Simulation summary

Calculations on BaCaS2 (space group P4/nmm, No. 129) with r2SCAN+rVV10 shifted to the HSE06 gap yield an onset of direct absorption at 1 per μm of 3.21 eV, a calculated onset above band gap of 0.17 eV, an onset of direct absorption at 10 per μm of 3.83 eV, a direct absorption at 589 nm of 0.00 per μm and an efficiency of an ideal solar cell 0.5 μm thick by direct absorption of 2.7 %.

Calculations on C18H12O14Yb2 (space group P-1, No. 2) with r2SCAN+rVV10 shifted to the HSE06 gap yield an onset of direct absorption at 1 per μm of 4.12 eV, a calculated onset above band gap of 0.00 eV, an onset of direct absorption at 10 per μm of 6.97 eV, a direct absorption at 589 nm of 0.00 per μm and an efficiency of an ideal solar cell 0.5 μm thick by direct absorption of 0.0 %.

With r2SCAN shifted to the HSE06 gap, we obtain for Cs2NaSc3F12 (space group R-3m, No. 166) an onset of direct absorption at 1 per μm of 8.93 eV, a calculated onset above band gap of 0.28 eV, an onset of direct absorption at 10 per μm of 9.07 eV, a direct absorption at 589 nm of 0.00 per μm and an efficiency of an ideal solar cell 0.5 μm thick by direct absorption of 0.0 %.

Calculations on AmP3O9 (space group C2221) with r2SCAN shifted to the HSE06 gap yield an onset of direct absorption at 1 per μm of 3.68 eV, a calculated onset above band gap of 0.06 eV, an onset of direct absorption at 10 per μm of 8.08 eV, a direct absorption at 589 nm of 0.00 per μm and an efficiency of an ideal solar cell 0.5 μm thick by direct absorption of 0.3 %.

With r2SCAN shifted to the HSE06 gap, we obtain for AcZrSbO6 (space group P-31c, No. 163) an onset of direct absorption at 1 per μm of 5.69 eV, a calculated onset above band gap of 0.51 eV, an onset of direct absorption at 10 per μm of 5.98 eV, a direct absorption at 589 nm of 0.00 per μm and an efficiency of an ideal solar cell 0.5 μm thick by direct absorption of 0.0 %.

Calculations on RbSb(PO4)2 (space group P-3) with r2SCAN shifted to the HSE06 gap yield an onset of direct absorption at 1 per μm of 5.58 eV, a calculated onset above band gap of 0.34 eV, an onset of direct absorption at 10 per μm of 5.92 eV, a direct absorption at 589 nm of 0.00 per μm and an efficiency of an ideal solar cell 0.5 μm thick by direct absorption of 0.0 %.

With r2SCAN+U shifted to the HSE06 gap, we obtain for Rb2VF6 (space group Immm, No. 71) an onset of direct absorption at 1 per μm of 3.42 eV, a calculated onset above band gap of 0.10 eV, an onset of direct absorption at 10 per μm of 6.57 eV, a direct absorption at 589 nm of 0.00 per μm and an efficiency of an ideal solar cell 0.5 μm thick by direct absorption of 0.3 %.

Calculations on (H3O)Na3(UO2)2(SeO3)4·H2O (space group P-1) with r2SCAN+rVV10 shifted to the HSE06 gap yield an onset of direct absorption at 1 per μm of 4.00 eV, a calculated onset above band gap of 0.11 eV, an onset of direct absorption at 10 per μm of 4.20 eV, a direct absorption at 589 nm of 0.00 per μm and an efficiency of an ideal solar cell 0.5 μm thick by direct absorption of 0.0 %.